romarchite (stannous oxide), Si in an interstitial position by HSE06 => Si–O nearest-neighbour bond length for charge +2 1.74 Å